DFT results

SnGe₄S₆ [F4̄3m, no. 216] by DFT (r2SCAN) -> net magnetization 0.0 Bohr magnetons per atom
RhPS [R3, no. 146] by r2SCAN+rVV10 -> net magnetization 0.0 Bohr magnetons per atom
Zn₂PtCa₂P₃ [P6₃/mmc, no. 194] by DFT (r2SCAN) -> net magnetization 0.0 Bohr magnetons per atom
AuCu₉Ca₂ [Immm, no. 71] by DFT (r2SCAN) -> net magnetization 0.0 Bohr magnetons per atom
Cu2Mg2CdTe4 [P-3m1] by r2SCAN+rVV10 -> net magnetization 0.0 Bohr magnetons per atom
Ba₈NaSb₇O₂₄ [I4̄m2, no. 119] by r2SCAN+rVV10 -> net magnetization 0.0 Bohr magnetons per atom
K2LiCoH6 [R-3m] by r2SCAN+rVV10 -> net magnetization 0.0 Bohr magnetons per atom
Ti3Ta4W12Ru4Os4Sn3 [Amm2] by DFT (r2SCAN) -> net magnetization 0.0 Bohr magnetons per atom
BeNb₅Si₂ [I4/mcm, no. 140] by DFT (r2SCAN) -> net magnetization 0.0 Bohr magnetons per atom
MoNb₂C₂Cl₂ [R3̄m, no. 166] by r2SCAN+rVV10 (remark: the magnetic order is undecided) -> net magnetization 0.1 Bohr magnetons per atom
CdCu₂SiSeS₃ [Cm, no. 8] by r2SCAN+rVV10 -> net magnetization 0.0 Bohr magnetons per atom
Co₂₀Ta₃B₆ [Fm3̄m, no. 225] by DFT (r2SCAN) -> net magnetization 0.8 Bohr magnetons per atom
HfInCuSe₃ [Cmcm, no. 63] by r2SCAN+rVV10 -> net magnetization 0.0 Bohr magnetons per atom
RbBaBiInO6 [F-43m] by DFT (r2SCAN) -> net magnetization 0.1 Bohr magnetons per atom
TiWB4 [Immm] by DFT (r2SCAN) -> net magnetization 0.0 Bohr magnetons per atom
K2Hg2CdS4 [Pbcn] by r2SCAN+rVV10 -> net magnetization 0.0 Bohr magnetons per atom